Computed values

HSE gives CaV3O5 [P2_1/m] a calculated band-gap energy of 1.4 eV. HSE gives Eu2VF8 [P-1] a calculated band-gap energy of 0.3 eV. HSE predicts that Tl2Ca2RuO6 [C2/m] has a calculated band-gap energy of 0.0 eV. r²SCAN gives La2Pt4Si3Sb [P-4m2] a calculated band-gap energy of 0.0 eV. GW (G0W0@r2SCAN) gives CsNbB2O6 [Pmn2_1] a calculated band-gap energy of 5.8 eV. r²SCAN gives YNi6As4 [P-6m2] a calculated band-gap energy of 0.0 eV. HSE gives K2Hf3OF12 [R-3m] a calculated band-gap energy of 8.5 eV. HSE gives ordered TlBr0.5Cl0.5 [P4/mmm] a calculated band-gap energy of 2.7 eV.